Formula, Symmetry, System, Theory, Remark, Isotropic hyperfine parameter a for zirconium-91 [MHz]
monoclinic ZrO2, "P2_1/c, No. 14", "complex formed by interstitial H and interstitial H (H_i–H_i), charge +1, spin 1/2, about C1 symmetry, nucleus: Zr with 7 O at 2.07 to 2.27 Å, 3.25 Å from the atom with the most spin", r2SCAN on HSE06 geometries, "hardly checked against measurements for such a metal; this charge is never the stable one; much of the isotropic part may be the PAW potential's error; the isotropic part is numerically unsure by about 3 MHz; the orbital term is left out, and may be large; the isotropic part lacks core polarization; in a test radical the isotropic part was over 25% off the all-electron value", 24.3